Simulation summary

[HSE06 hybrid DFT] bismuth titanate (Bi₄Ti₃O₁₂) [I4/mmm, tetragonal], started as I4/mmm: calculated E_g (direct) = 3.449 eV
[LAK] SeTeZr [P6₃mc, hexagonal] (remark: doubtful: the gap is so narrow that the bands may be crossed or inverted): calculated E_g (direct) = 0.742 eV